Computed values

AgInBi [Imm2] was studied in DFT-PBE, where its electronic density of states near the Fermi level (within about 0.2 eV) equals 0.436 states/eV per atom and its mean Fermi velocity ⟨v_F⟩ equals 9.291 10⁵ m/s. In experiments on Ag (Fm-3m), the plasma energy is 9.01 eV and the plasma energy is 9.2 eV (Drude fit with constant interband permittivity). In experiments on Ag (phase not stated), the plasma energy is 9.01 eV (Drude fit to measurements, epsilon infinity taken as 1). Within DFT-PBE, hcp Ag [P6_3/mmc] is found to have an electronic density of states near the Fermi level (within about 0.2 eV) of 0.285 states/eV per atom, an orientationally averaged unscreened plasma frequency of 9.002 eV, a free-carrier plasma energy in the ab plane of 9.022 eV, an ω_p ∥ c of 8.963 eV, a ⟨ρλ⟩ (orientational average) of 8.621 10⁻¹⁶ Ω m² and a resistivity–mean free path product in the basal plane of 8.438 10⁻¹⁶ Ω m². Ir1 Lu2 Ni1 [Fm-3m] (cell parameters taken from Dy2IrNi) was studied in DFT-PBE, where its electronic density of states near the Fermi level (within about 0.2 eV) equals 0.508 states/eV per atom, its mean Fermi velocity ⟨v_F⟩ equals 6.242 10⁵ m/s and its largest on-site spin moment equals 0.000 μB. Within DFT-PBE, LaYV2O6 [P4/mmm] (remark: not the ground state) is found to have an electronic density of states near the Fermi level (within about 0.2 eV) of 0.668 states/eV per atom and a degree of spin polarisation around E_F of 52.42 %. Within r2SCAN+SOC, a sheet of MoReS4 (-1.5% biaxial strain in its plane) is found to have an electronic density of states near the Fermi level (within about 0.2 eV) of 0.517 states/eV per atom. Within DFT-r2SCAN, zinc-blende TaC is found to have an electronic density of states near the Fermi level (within about 0.2 eV) of 0.322 states/eV per atom and a mean Fermi velocity ⟨v_F⟩ of 7.565 10⁵ m/s. Ge1 Ni3 Pt1 Si3 [Pm] was studied in SCAN, where its electronic density of states near the Fermi level (within about 0.2 eV) equals 0.278 states/eV per atom. Pt3PdSi4 [Pm] (+2% biaxial strain in the (010) plane) was studied in rSCAN, where its electronic density of states near the Fermi level (within about 0.2 eV) equals 0.238 states/eV per atom. rock-salt HfN [Fm-3m] was studied in rev-vdW-DF2, where its electronic density of states near the Fermi level (within about 0.2 eV) equals 0.306 states/eV per atom and its mean Fermi velocity ⟨v_F⟩ equals 10.86 10⁵ m/s. C2 Co3 Fe3 Mg2 [P4mm] (uniaxial [110] strain of +1%) was studied in DFT (LDA), where its electronic density of states near the Fermi level (within about 0.2 eV) equals 0.816 states/eV per atom, its degree of spin polarisation around E_F equals -61.45 % and its largest on-site spin moment equals 1.369 μB. Within vdW-DF-cx, hcp Mg (-2.4% biaxial strain parallel to (11-20)) is found to have an electronic density of states near the Fermi level (within about 0.2 eV) of 0.371 states/eV per atom and an avg. in-plane stress (+ = tension) of -2.000 GPa. Nb7Mo [Pm-3] was studied in DFT-PBEsol, where its electronic density of states near the Fermi level (within about 0.2 eV) equals 1.353 states/eV per atom.